DFT results

[DFT (PBEsol)] tetragonal LaRhNiSnAs in P4/nmm, neutral As_Rh, 30-atom supercell, referenced to the pure elements: formation energy = 0.73 eV
[HSE06 hybrid DFT] hexagonal Ce-Ni-Zn compound CeNiZn in P-62m, neutral V_Ni (6-fold site), 27-atom supercell, referenced to the pure elements (remark: doubtful: it includes the strain energy of another functional's geometry): formation energy = 1.04 eV
[r²SCAN+D3(BJ)-ATM] rhombohedral Cd4Hg3S6Se in R3m, neutral V_Hg (next to 1 S and 3 Se), 42-atom supercell, referenced to the pure elements: formation energy = 2.26 eV
[rMS-RPBEl] rhombohedral CdZn6Se3Te4 in R3m, neutral V_Te (site 4 of 4), 42-atom supercell, referenced to the pure elements (remark: doubtful: it includes the strain energy of another functional's geometry): formation energy = 3.01 eV
[GAM] LuPt2Si2 in P4/nmm, neutral Pt vacancy (5-fold site), 30-atom cell, from the pure elements (remark: doubtful: it includes the strain energy of another functional's geometry): formation energy = 2.01 eV
[DFT-LDA] cubic Zr-Nb-Ru compound ZrNbRu2 in Fm-3m, neutral Zr_Ru, 32-atom supercell, referenced to the pure elements (remark: doubtful: it includes the strain energy of another functional's geometry): formation energy = 0.05 eV
[MACE-MPA-0 (machine-learned potential)] CuSO4 in P-42c, neutral O interstitial, 24-atom cell, from the pure elements (remark: doubtful: it relaxed to a cell whose proportions differ from the given one's by over 8%): formation energy = 1.49 eV
[r²SCAN+D4] La4GaSb in C2/c, neutral La-on-Sb antisite, 24-atom cell, from the pure elements: formation energy = 3.52 eV
[PET-MAD-S 1.6 (machine-learned potential)] hexagonal Mg-Zr-Ni compound Mg14ZrNi in P-6m2, neutral V_Mg (next to 12 Mg), 32-atom supercell, referenced to the pure elements: formation energy = 0.77 eV
[r²SCAN+D3(BJ)] cubic calcium zirconium selenide (Ca6ZrSe8) in Fm-3m, neutral Zr_Ca, 30-atom supercell, referenced to the pure elements (remark: doubtful: it includes the strain energy of another functional's geometry): formation energy = 2.74 eV
[r²SCAN-L] rhombohedral CaB2NbO6 in R-3, neutral V_B, 40-atom supercell, referenced to the pure elements (remark: doubtful: it includes the strain energy of another functional's geometry): formation energy = -0.79 eV
[r²SCAN-L] TiVGe in I4/mmm, neutral Ge vacancy, 30-atom cell, from the pure elements (remark: doubtful: it includes the strain energy of another functional's geometry): formation energy = 3.69 eV